Simulation summary

Ti4GaSn (P-6m2, no. 187), -4.5% equibiaxial strain in (11-20)
functional: r2SCAN
strain normal to the (11-20) plane: 2.947 %